Formula & Symmetry & System & Functional & Result \\
\hline
tetragonal RhSn$_2$ & I4/mcm & As$_{\mathrm{Sn}}$, substitution level 1/16 & hybrid DFT (HSE06) & density of states within about 0.4 eV of the Fermi level 0.316 states/eV per atom \\
tetragonal MgLa$_2$N$_2$ & I4/mmm & (110) surface, thickness t = 10.6 Å & DFT-PBEsol & surface energy 0.76 J/m2 \\